| Crystal | Space group | Functional | Density of states N(E) averaged over approximately EF ± 0.2 eV [states/eV per atom] | Mean Fermi velocity ⟨vF⟩ [10⁵ m/s] |
|---|---|---|---|---|
| BaPdZnGa | R3m | LDA | 0.538 | 5.504 |
| VMoIrAu | Pmmm | WC | 0.739 | 3.734 |